## hexagonal NiY in #194
rev-vdW-DF2 results
density of states within about 0.4 eV of the Fermi energy: 0.680 states/eV per atom

## hexagonal Pt3Ta in #187
HISS results
density of states within about 0.4 eV of the Fermi energy: 0.377 states/eV per atom